Simulation summary

With r2SCAN meta-GGA, we obtain for Al4GaFe7 in #164 a magnetization M of 1.4 μB/atom.

With HSE06 hybrid DFT, we obtain for matlockite-type GdOCl (+3% [001] uniaxial strain, lateral dimensions fixed) a magnetization M of 2.3 μB/atom.

With MS-B86bl, we obtain for NiV in #141 a magnetization M of 0.7 μB/atom.

Calculations on C6H18Cr2N12 in #148 (at a pressure of 1 GPa) with r²SCAN+rVV10 yield a magnetization M of 0.2 μB/atom.

Calculations on Na2PbMnP2O8 in P-3m1 with r²SCAN50 yield a magnetization M of 0.4 μB/atom.

With r2SCAN meta-GGA, we obtain for Pd5Mn2Si in #55 (lattice fixed to that of Mn2Ni5Si) a magnetization M of 1.2 μB/atom.

With GGA-PBEsol, we obtain for TiRbBr3 in #194 ((11-20) plane strained biaxially by -1.6%) a magnetization M of 0.3 μB/atom.

Calculations on Ni6PdFe5 in #65 (uniaxial strain ε = -3% along [100]) with r2SCAN meta-GGA yield a magnetization M of 1.6 μB/atom.

With r2SCAN meta-GGA, we obtain for Zr2NbCr3N6 in #156 a magnetization M of 0.6 μB/atom.

Calculations on TiMn2Te6 in C2/m (+3% shear strain between [010] and [001]) with HSE06 hybrid DFT yield a magnetization M of 0.7 μB/atom.

Calculations on MnH2 in I4/mmm (at 10 GPa) with HSE06 hybrid DFT (remark: not the ground state) yield a magnetization M of 0.0 μB/atom.

With vdW-DF2, we obtain for CoLaBa2O6 in #225 ((001) plane strained biaxially by +2%) a magnetization M of 0.2 μB/atom.

Calculations on GaMgCr4 in #129 with r²SCAN+rVV10 (remark: not the ground state; doubtful) yield a magnetization M of 0.1 μB/atom.

With mBEEF, we obtain for V2MgS4 in #227 a magnetization M of 0.6 μB/atom.

Calculations on VNbTaO6 in #8 (uud state) with WC yield a magnetization M of 0.1 μB/atom.

With DFT-LDA, we obtain for Al2FeSn4O in #164 a magnetization M of 0.2 μB/atom.

With r²SCAN-L, we obtain for AuCu3-type Pt3Pu (remark: doubtful: the cell isn't fully relaxed) a magnetization M of 1.1 μB/atom.

Calculations on MnCoSn2 in P6/mmm (spins up-up-down) with HSE06 hybrid DFT yield a magnetization M of 0.1 μB/atom.

Calculations on Pt6FeCr in #123 (+1.6% (110) biaxial strain, out-of-plane dimension fixed) with GGA-PBEsol yield a magnetization M of 0.9 μB/atom.

With MS2, we obtain for V2CrBaO8 in #164 a magnetization M of 0.2 μB/atom.

With GGA-PBEsol, we obtain for Al2Ni3Cr in #65 (uud state) a magnetization M of 0.2 μB/atom.

With DFT-LDA, we obtain for Heusler-type Mn3Si a magnetization M of 0.4 μB/atom.

Calculations on UFe4Si4 in I4/m (+3.6% biaxial strain in the (001) plane, other dimensions held) with GGA-PBEsol (remark: not the ground state) yield a magnetization M of 0.3 μB/atom.

With HSE06 hybrid DFT, we obtain for PtPd4Mn in #12 a magnetization M of 0.1 μB/atom.